DFT results

* Al–I scission reaction Al(C5H7O2)I2* → Al(C5H7O2)I* + I* (C5H7O2 = acac) on Al/Co-terminated CoAl(110), acac: acetylacetonate: harmonic transition-state theory on r²SCAN+rVV10//rev-vdW-DF2 (remark: the same calculation in rev-vdW-DF2 missed its lab check on barriers; an adsorbate has partly split; the barrier may be far too high, as the path may not begin at the reactant's lowest pose; the slab's lower magnetic state isn't used) log10 k$_f$(200 °C) in s⁻¹ 0.4, log10 k$_f$(300 °C) in s⁻¹ 2.2, log10 k$_f$(400 °C) in s⁻¹ 3.5
* reaction cyclo[CH2CHCHCHCHCH]* → C6H6* + H* on Si-terminated tetragonal MoSi2(112): harmonic transition-state theory on rev-vdW-DF2 (remark: this method missed its lab check on barriers) log10 k$_f$(200 °C) in s⁻¹ 7.6, log10 k$_f$(300 °C) in s⁻¹ 8.8, log10 k$_f$(400 °C) in s⁻¹ 9.7, log10 of the reverse rate constant in s⁻¹ at 300 °C, per site at unit coverages 5.5
* reaction TaH3(Cp)* → TaH2(Cp)* + H* on Si-terminated TaSi2(10-12): harmonic transition-state theory on optB88-vdW//rev-vdW-DF2 (remark: the same calculation in rev-vdW-DF2 missed its lab check on barriers; the surface itself rearranges) log10 k$_f$(200 °C) in s⁻¹ 10.3, log10 k$_f$(300 °C) in s⁻¹ 10.8, log10 k$_f$(400 °C) in s⁻¹ 11.2, log10 of the reverse rate constant in s⁻¹ at 300 °C, per site at unit coverages 5.6
* reaction Cu(hfac)* + H* → Cu* + Hhfac* on Al-terminated θ-CuAl2(001), Hhfac: hexafluoroacetylacetone (enol), hfac: hexafluoroacetylacetonate: harmonic transition-state theory on optB88-vdW//rev-vdW-DF2 (remark: the same calculation in rev-vdW-DF2 missed its lab check on barriers; a lower path, on which other bonds change too, may exist) 200 °C forward rate constant per site at unit coverages, log10(k/s⁻¹) -4.5, 300 °C forward rate constant per site at unit coverages, log10(k/s⁻¹) -1.4, 400 °C forward rate constant per site at unit coverages, log10(k/s⁻¹) 0.7
* the reaction Ru(cymene)(chd)* → Ru(cyclo[CH2CHCHCHCHCH])(cymene)* + H* on Ru(10-15), chd: 1,3-cyclohexadiene, cymene: p-cymene: harmonic transition-state theory on RPBE//rev-vdW-DF2 log10 k$_f$(200 °C) in s⁻¹ 11.8, log10 k$_f$(300 °C) in s⁻¹ 11.9, log10 k$_f$(400 °C) in s⁻¹ 12.1, log10 of the reverse rate constant in s⁻¹ at 300 °C, per site at unit coverages 6.2, log10 of the reactive uptake coefficient per gas-surface collision at T = 300 °C 0.0
* elementary step SiH$_2$Cl* → SiHCl* + H* on the Ni-terminated (100) surface of δ-Ni$_2$Si (axes b < a < c): harmonic transition-state theory on RPBE//rev-vdW-DF2 log10 k$_f$(200 °C) in s⁻¹ 10.9, log10 k$_f$(300 °C) in s⁻¹ 11.4, log10 k$_f$(400 °C) in s⁻¹ 11.7, log10 of the reverse rate constant in s⁻¹ at 300 °C, per site at unit coverages 12.8
* SiF$_2$I(ads) → SiF$_2$(ads) + I(ads) on C54-TiSi$_2$(131) (Si/Ti termination, a < b < c): harmonic transition-state theory on rev-vdW-DF2 (remark: this method missed its lab check on barriers) log10 k$_f$(200 °C) in s⁻¹ 12.3, log10 k$_f$(300 °C) in s⁻¹ 12.4, log10 k$_f$(400 °C) in s⁻¹ 12.4, log10 of the reverse rate constant in s⁻¹ at 300 °C, per site at unit coverages 8.6
* CH$_3$NCCH$_2$* dissociation into CH$_3$N* and CH$_2$C* on the Al/Sc-terminated Al$_3$Sc(111) surface: harmonic transition-state theory on rev-vdW-DF2 (remark: this method missed its lab check on barriers) log10 k$_f$(200 °C) in s⁻¹ 3.5, log10 k$_f$(300 °C) in s⁻¹ 5.2, log10 k$_f$(400 °C) in s⁻¹ 6.5, log10 of the reverse rate constant in s⁻¹ at 300 °C, per site at unit coverages -0.3, log10 of the reactive uptake coefficient per gas-surface collision at T = 300 °C 0.0
* decomposition of surface-bound CCCHO to surface-bound CCCO and hydrogen adatom on Cu(111): harmonic transition-state theory on RPBE//rev-vdW-DF2 log10 k$_f$(200 °C) in s⁻¹ 3.9, log10 k$_f$(300 °C) in s⁻¹ 5.6, log10 k$_f$(400 °C) in s⁻¹ 6.7, log10 of the reverse rate constant in s⁻¹ at 300 °C, per site at unit coverages 3.7
* decomposition of surface-bound CH$_3$CHC(O)CHCHCCH to surface-bound CH$_2$CHC(O)CHCHCCH and hydrogen adatom on Mo(110): harmonic transition-state theory on rev-vdW-DF2 (remark: this method missed its lab check on barriers) log10 k$_f$(200 °C) in s⁻¹ 9.6, log10 k$_f$(300 °C) in s⁻¹ 10.1, log10 k$_f$(400 °C) in s⁻¹ 10.4, log10 of the reverse rate constant in s⁻¹ at 300 °C, per site at unit coverages 4.2
* RhCl(CO)$_2$* + Al* → Rh(CO)$_2$* + AlCl* step on the (211) surface of Rh: harmonic transition-state theory on rev-vdW-DF2 (remark: this method missed its lab check on barriers; a lower path, on which other bonds change too, may exist) 200 °C forward rate constant per site at unit coverages, log10(k/s⁻¹) 9.8, 300 °C forward rate constant per site at unit coverages, log10(k/s⁻¹) 10.4, 400 °C forward rate constant per site at unit coverages, log10(k/s⁻¹) 10.7, log10 of the reverse rate constant in s⁻¹ at 300 °C, per site at unit coverages 6.3
* acac* + H$_2$O* → Hacac* + OH* on Ir(111), Hacac: acetylacetone (enol), acac: acetylacetonate: harmonic transition-state theory on rev-vdW-DF2 (remark: this method missed its lab check on barriers) 200 °C forward rate constant per site at unit coverages, log10(k/s⁻¹) 8.0, 300 °C forward rate constant per site at unit coverages, log10(k/s⁻¹) 8.7, 400 °C forward rate constant per site at unit coverages, log10(k/s⁻¹) 9.2
* transfer of one chlorine atom from AlCl3* to the surface, leaving AlCl2*, on Al/Ni-terminated NiAl(110) at an initial coverage of 12.8 Al* per nm², supercell area of 0.94 nm²: harmonic transition-state theory on optB88-vdW//rev-vdW-DF2 (remark: the same calculation in rev-vdW-DF2 missed its lab check on clean surfaces' barriers; the barrier may be too high, as the path starts above the reactants' lowest state; the surface itself rearranges; may be too fast, as any rise to the separated fragments isn't counted) log10 k$_f$(200 °C) in s⁻¹ 7.1, log10 k$_f$(300 °C) in s⁻¹ 8.1, log10 k$_f$(400 °C) in s⁻¹ 8.8, log10 of the reactive uptake coefficient per gas-surface collision at T = 300 °C 0.0
* reaction N2H4* → 2 NH2* on Mo/N-terminated β-Mo2N(001): harmonic transition-state theory on RPBE//rev-vdW-DF2 log10 k$_f$(200 °C) in s⁻¹ 11.6, log10 k$_f$(300 °C) in s⁻¹ 11.9, log10 k$_f$(400 °C) in s⁻¹ 12.2, log10 of the reverse rate constant in s⁻¹ at 300 °C, per site at unit coverages -7.8, log10 of the reactive uptake coefficient per gas-surface collision at T = 300 °C 0.0
* (CH3)2NNH2* dissociation into N(CH3)2* and NH2* on the N/Ti-terminated TiN(100) surface: harmonic transition-state theory on RPBE//rev-vdW-DF2 log10 k$_f$(200 °C) in s⁻¹ 9.4, log10 k$_f$(300 °C) in s⁻¹ 10.1, log10 k$_f$(400 °C) in s⁻¹ 10.5, log10 of the reverse rate constant in s⁻¹ at 300 °C, per site at unit coverages -7.6, log10 of the reactive uptake coefficient per gas-surface collision at T = 300 °C -8.2
* elementary step MoBr$_4$* + * → MoBr$_3$* + Br* on Mo$_3$Si(110) with Si termination: harmonic transition-state theory on optB88-vdW//rev-vdW-DF2 (remark: the same calculation in rev-vdW-DF2 missed its lab check on barriers; it probably has a faster way to split) log10 k$_f$(200 °C) in s⁻¹ 10.4, log10 k$_f$(300 °C) in s⁻¹ 10.8, log10 k$_f$(400 °C) in s⁻¹ 11.1, log10 of the reverse rate constant in s⁻¹ at 300 °C, per site at unit coverages 5.5, log10 of the reactive uptake coefficient per gas-surface collision at T = 300 °C 0.0
* the reaction SiHN(CH3)2* → SiN(CH3)2* + H* on Si-terminated MnP-type RhSi(011) (axes b < a < c): harmonic transition-state theory on RPBE//rev-vdW-DF2 log10 k$_f$(200 °C) in s⁻¹ 9.4, log10 k$_f$(300 °C) in s⁻¹ 10.2, log10 k$_f$(400 °C) in s⁻¹ 10.8, log10 of the reverse rate constant in s⁻¹ at 300 °C, per site at unit coverages 13.1
* the reaction O2* → 2 O* on Co/Si-terminated CoSi2(110): harmonic transition-state theory on r²SCAN+rVV10//rev-vdW-DF2 (remark: the same calculation in rev-vdW-DF2 missed its lab check on barriers; it probably has a faster way to split) log10 k$_f$(200 °C) in s⁻¹ 12.3, log10 k$_f$(300 °C) in s⁻¹ 12.5, log10 k$_f$(400 °C) in s⁻¹ 12.6, log10 of the reverse rate constant in s⁻¹ at 300 °C, per site at unit coverages -27.1, log10 of the reactive uptake coefficient per gas-surface collision at T = 300 °C 0.0
* reaction NH$_3$* + O* → NH$_2$* + OH* on Al-terminated Al$_3$Ti(110): harmonic transition-state theory on RPBE//rev-vdW-DF2 (remark: the barrier may be too low, as DFT didn't follow the whole path) 200 °C forward rate constant per site at unit coverages, log10(k/s⁻¹) 2.1, 300 °C forward rate constant per site at unit coverages, log10(k/s⁻¹) 3.7, 400 °C forward rate constant per site at unit coverages, log10(k/s⁻¹) 4.8, log10 of the reverse rate constant in s⁻¹ at 300 °C, per site at unit coverages 6.9
* SiH$_4$* + Cl* -> SiH$_3$* + HCl* on Si/Ti-terminated Ti$_5$Si$_3$ (0001): harmonic transition-state theory on optB88-vdW//rev-vdW-DF2 (remark: the same calculation in rev-vdW-DF2 missed its lab check on barriers; the program warned about an electronic state) 200 °C forward rate constant per site at unit coverages, log10(k/s⁻¹) -18.7, 300 °C forward rate constant per site at unit coverages, log10(k/s⁻¹) -12.9, 400 °C forward rate constant per site at unit coverages, log10(k/s⁻¹) -8.8, log10 of the reverse rate constant in s⁻¹ at 300 °C, per site at unit coverages 8.6
* elementary step CH$_3$NCH* + * → CH$_3$NC* + H* on RuAl(100) with Al termination: harmonic transition-state theory on r²SCAN+rVV10//rev-vdW-DF2 (remark: the same calculation in rev-vdW-DF2 missed its lab check on barriers) log10 k$_f$(200 °C) in s⁻¹ 3.1, log10 k$_f$(300 °C) in s⁻¹ 4.8, log10 k$_f$(400 °C) in s⁻¹ 6.0, log10 of the reverse rate constant in s⁻¹ at 300 °C, per site at unit coverages 12.4
* decomposition of surface-bound CH$_3$NC(CH$_3$)NCH to surface-bound CH$_3$NC(CH$_3$)NC and hydrogen adatom on Ni(111): harmonic transition-state theory on RPBE//rev-vdW-DF2 log10 k$_f$(200 °C) in s⁻¹ 11.1, log10 k$_f$(300 °C) in s⁻¹ 11.5, log10 k$_f$(400 °C) in s⁻¹ 11.7, log10 of the reverse rate constant in s⁻¹ at 300 °C, per site at unit coverages 6.0
* reaction Hf(CH3NCH2)(N(CH3)2)3* → Hf(N(CH3)2)3* + CH3NCH2* on Hf/N-terminated HfN(100): harmonic transition-state theory on rev-vdW-DF2 (remark: this method missed its lab check on barriers; the program warned about an electronic state; no saddle, as the path falls straight to the products) log10 k$_f$(200 °C) in s⁻¹ -0.5, log10 k$_f$(300 °C) in s⁻¹ 1.9, log10 k$_f$(400 °C) in s⁻¹ 3.5, log10 of the reverse rate constant in s⁻¹ at 300 °C, per site at unit coverages 5.8